DFT results

| formula | symmetry | case | method | remark | result |
|---|---|---|---|---|---|
| rhombohedral AgRuCa2O6 | R3, no. 146 | point defect Sr_{Ca} (site 1 of 2), site fraction 1/14 | MS-B86bl | doubtful: it includes the strain energy of another functional's geometry | energy of substitution 0.2 eV |
| cubic InRhZrMg | F-43m, no. 216 | point defect V_{Zr}^0, vs. pure elements, 32 atoms/cell | SCAN+rVV10 | doubtful: it includes the strain energy of another functional's geometry | E_form 0.3 eV |
| Ba2Pt3CuGe4 | C222 | Al substituting for Pt (4-fold site), 1 in 9 | HSE06 | - | energy of substitution 0.7 eV |
| Ga2AlAsTe3 | Cm | (010) surface, 8.2 Å film | PBEsol | - | surface formation energy 0.4 J m⁻² |
| tetragonal Heusler CoRh2Sb | - | point defect Ni_{Co}, site fraction 1/8 | PBEsol+DMFT | - | long-time d-shell moment in the paramagnet (maximum over sites) 1.727 μ_B; largest unscreened (instantaneous) d-shell local moment 1.912 μ_B |
| Y3Ag3Al7Ge | P-1 | middle pair | N12 | - | near-Fermi-level density of states (DOS, window half-width ≈ 0.4 eV) 0.405 states/eV per atom |
| tetragonal Pt5CrAs | P4/mmm, no. 123 | - | PBEsol+DMFT | - | long-time d-shell moment in the paramagnet (maximum over sites) 3.607 μ_B; largest unscreened (instantaneous) d-shell local moment 3.826 μ_B |
| monoclinic Cd2Cu2Cs2SeS3 | Cm, no. 8 | - | PET-OMAD-S (machine-learned potential) | doubtful: the cell and its end members may not have kept one structure | ΔE_mix vs. Cmme CsCuCdSe2 and Cmme CsCuCdS2 1.549 meV per atom |
| monoclinic Zn2Ag3F8 | C2/m, no. 12 | - | BEEF-vdW | - | calculated energy band gap 0.0 eV |
| Hf2Zr2Ti3N7 | R3m | - | SG4 | - | E_form -1.8 eV atom⁻¹ |
| monoclinic ZnCu2SiS3Te | Cm, no. 8 | (010) face, 11.3 Å thin film | WC | - | electron affinity χ 4.0 eV |
| RhCu2Al3 | P4/mmm | Pb substituting for Al (next to 6 Al, 4 Cu and 4 Rh), 1 in 12 | r²SCAN+SOC | - | near-Fermi-level density of states (DOS, window half-width ≈ 0.4 eV) 0.337 states/eV per atom |
| orthorhombic La4Ba4Sb3As | Amm2, no. 38 | - | r²SCAN | - | E_form -1.1 eV atom⁻¹ |
| Ga6N3PAs2 | P31m | - | HSE06 | - | near-Fermi-level density of states (DOS, window half-width ≈ 0.4 eV) 0.063 states/eV per atom |
| trigonal VMo3Se4Te4 | P3m1, no. 156 | point defect S_{Te} (site 4 of 4), doped with 8.33% sulfur | r²SCAN+rVV10 | - | net spin magnetization integrated over the cell 2.982 μ_B; largest local magnetic moment (spin contribution) 1.097 μ_B |
| tetragonal WO3 | P-421m, no. 113 | point defect Zn_{W}, site fraction 1/8 | HSE06 | - | calculated energy separation between the highest filled and lowest empty states 0.359 eV; net spin magnetization integrated over the cell 2 μ_B; largest local magnetic moment (spin contribution) 1.132 μ_B |
| trigonal HgCdRbCsSb2 | P3m1, no. 156 | - | vdW-DF-cx | - | calculated energy separation between the highest filled and lowest empty states 0.000 eV |
| rhombohedral BiLi2RbCl6 | R-3, no. 148 | (11-20) face, 6.6 Å thin film | LDA | doubtful: the cells may differ in a second way, such as a distortion that only some of them made, so their differences needn't come from the stated change | VBM depth below vacuum 7.2 eV |
| tetragonal SnTi3 | I4/mmm, no. 139 | - | WC | - | near-Fermi-level density of states (DOS, window half-width ≈ 0.2 eV) 1.167 states/eV per atom; average Fermi velocity 2.209 10⁵ m/s |
| HfTi3C2As2 | P3m1 | (11-20) surface, 6.4 Å film | r²SCAN+SOC | - | near-Fermi-level density of states (DOS, window half-width ≈ 0.2 eV) 0.594 states/eV per atom |
| cubic PtMoHf2 | Fm-3m, no. 225 | point defect Zr_{Hf}, doped with 12.5% zirconium | r²SCAN | - | a 6.576 Å; average bond length at the dopant site (8 nearest neighbors) 2.857 Å; change in average atomic volume 0.340 % |
| Ti12PtIn3 | P4/mmm | - | r²SCAN+rVV10 | - | near-Fermi-level density of states (DOS, window half-width ≈ 0.4 eV) 1.264 states/eV per atom |
| trigonal MoN | P3m1, no. 156 | point defect Br_{N}, site fraction 1/18 | WC | doubtful: it includes the strain energy of another functional's geometry | energy of substitution 6.3 eV |
| monoclinic SnSe | P21/m, no. 11 | isolated sheet, 4 ML | r²SCAN+rVV10 | doubtful: the cells may differ in a second way, such as a distortion that only some of them made, so their differences needn't come from the stated change | directionally averaged hole effective mass (harmonic mean) 0.153 m_0 |
| orthorhombic Ru2BaSb2 | Fmmm, no. 69 | - | r²SCAN | - | near-Fermi-level density of states (DOS, window half-width ≈ 0.4 eV) 0.398 states/eV per atom |
| tetragonal Ga2Pd5YLa | P4/mmm, no. 123 | point defect Si_{Ga}, site fraction 1/8 | SG4 | doubtful: it includes the strain energy of another functional's geometry | energy of substitution -0.7 eV |
| orthorhombic PtSrO3 | Cmcm, no. 63 | (110) face, 9.2 Å thin film | HSE06 | - | VBM depth below vacuum 5.6 eV |
| trigonal Cd3MgSe2Te2 | P3m1, no. 156 | point defect Cl_{Se} (site 1 of 4), site fraction 1/12 | r²SCAN | doubtful: the moment doesn't fit the electron count, so bands are partly filled on this k-mesh | net spin magnetization integrated over the cell 0.556 μ_B; largest local magnetic moment (spin contribution) 0.035 μ_B |
| rhombohedral Sn2Co3Ti2 | R3m, no. 160 | point defect Ni_{Co} (site 3 of 3), site fraction 1/12 | r²SCAN | - | near-Fermi-level density of states (DOS, window half-width ≈ 0.4 eV) 0.506 states/eV per atom; spin polarization near the Fermi level 34.01 %; net spin magnetization integrated over the cell 5.016 μ_B; largest local magnetic moment (spin contribution) 1.231 μ_B |
| orthorhombic Cu2O3 | Fdd2, no. 43 | (110) face, 3.7 Å thin film | PBEsol | - | work function 6.5 eV |
| rhombohedral BiSbSeTe2 | R-3m, no. 166 | isolated sheet, 1 ML | rev-vdW-DF2 | - | directionally averaged hole effective mass (harmonic mean) 0.298 m_0 |
| monoclinic AlGa6As4Sb3 | Cm, no. 8 | - | HSE06 | - | calculated energy separation between the highest filled and lowest empty states 0.132 eV |